1. amorphous InGaZnO4 (a-InGaZnO4), Ga atom (bonded to 4 O at 1.81 to 1.90 Å), sample 3, generated by quenching, no defect introduced: r2SCAN with semicore states (remark: such values missed their lab check; a learned potential made the glass) ⁷¹Ga quadrupole coupling constant (C_Q) 11.3 MHz